{"formula": "RbTl2CO3F", "sg": "P21/m", "xc": "GGA-PBEsol", "average volume per atom [Å3/atom]": 18.3}
{"formula": "InAu2Bi", "sg": "P1", "xc": "HSE", "remark": "doubtful: it relaxed to a cell whose proportions differ from the given one's by over 8%", "theoretical Eg [eV]": 0.00}